We ran SevenNet-l3i5 (machine-learned potential) on a neutral Ca-site vacancy (V(Ca)) in NaCaCrH₆ [#216] (36-atom cell, from the pure elements) and found that its formation energy is 3.26 eV.
We ran PET-OMAD-S (machine-learned potential) on the (100) face of Sc₂Te₃ [#70] (6.1 Å film) and found that its surface energy is 0.69 J/m2.
When the (001) face of V₂TiO₅ [#63] (9.7 Å film) is calculated with r2SCAN+D3(BJ)-ATM (remark: doubtful: the result may have an error that comes from the set-up or the analysis), the largest spin moment on one atom is 1.590 μB.
When the (100) surface of FeCo8 [I4/mmm] (11.1 Å film) is calculated with r2SCAN meta-GGA, the density of states within about 0.2 eV of the Fermi level is 0.868 states/eV per atom, the spin polarisation near the Fermi level is -72.05 % and the largest spin moment on one atom is 2.818 μB.